{"compound": "a Ga vacancy near the interface of Al2O3 on GaN(0001)", "system": "0.8 Å into the GaN from interface 1, the Ga face, (0001), of GaN against Al2O3, at a site bonded to 3 N + 1 O", "method": "DFT-r2SCAN", "remark": "one site in one model; a metastable level in HSE06; the defect moves or rebonds away from this site; includes a wider rearrangement of the stack; not converged with the cell's size; a broken-symmetry spin state; the same calculation in HSE06 missed its lab check", "energy of the +1/0 transition level relative to the valence-band edge of GaN [eV]": 1.06}
{"compound": "an O vacancy with added H near the interface of SiO2 on the polar faces of GaN", "system": "0.7 Å into the amorphous SiO2 from interface 1, the Ga face, (0001), of GaN against SiO2", "method": "DFT-r2SCAN", "remark": "one site in one model; a metastable level in HSE06; includes a wider rearrangement of the stack; the same calculation in HSE06 missed its lab check", "energy of the 0/-1 transition level relative to the valence-band edge of GaN [eV]": 1.82}